Q: What does DFT-r2SCAN give for HgSr2F6 (space group P-3m1, #164)?
A: The density is 5.83 g cm⁻³, the decomposition energy (negative if stable) is 6 meV per atom and the E_coh is 4.39 eV per atom.